Pt4SSe3Te4 (space group No. 6) by r2SCAN+rVV10 => density of states within about 0.4 eV of the Fermi level 0.296 states/eV per atom
A15 Nb3Te, As atom occupying a Nb lattice site (As_Nb), 8.33% As doping by r2SCAN => density of states within about 0.4 eV of the Fermi level 0.555 states/eV per atom
Ca2Au3Bi (space group No. 191), Mg atom occupying a Ca lattice site (Mg_Ca) (next to 12 Au and 2 Ca), 1 out of 12 by PBEsol (remark: doubtful) => density of states within about 0.4 eV of the Fermi level 0.375 states/eV per atom
Au6InBi5 (space group No. 155) by r2SCAN => density of states within about 0.4 eV of the Fermi level 0.392 states/eV per atom
rock-salt TaC, Fe atom occupying a Ta lattice site (Fe_Ta), 1 out of 16 by PBEsol => density of states within about 0.4 eV of the Fermi level 0.382 states/eV per atom, spin polarisation near the Fermi level 3.42 %, largest spin moment on one atom 2.439 μB
La4IrPdTe2 (space group No. 10) by HSE06 => density of states within about 0.4 eV of the Fermi level 0.522 states/eV per atom
RuIr3O8 (space group No. 148), neutral Ir vacancy (V_Ir), 24-atom supercell by HSE06 => density of states within about 0.4 eV of the Fermi level 0.326 states/eV per atom
NbWCo6 (space group No. 187), Pd atom occupying a Co lattice site (Pd_Co) (site 1 of 2), 1 out of 18 by PBEsol => density of states within about 0.4 eV of the Fermi level 0.897 states/eV per atom, spin polarisation near the Fermi level -5.95 %, largest spin moment on one atom 0.297 μB